Q: What does r2SCAN+rVV10 give for ZnYKTe3 [No. 63]?
A: The ρ_calc is 4.92 g/cc, the formation energy ΔEcp relative to the most competing phases is 15 meV/atom and the cohesive energy (E_coh) is 3.68 eV atom⁻¹.

Task: estimate the r2SCAN+rVV10 result for Ni2Lu2I [No. 194].
Answer: volume 22 Å³/atom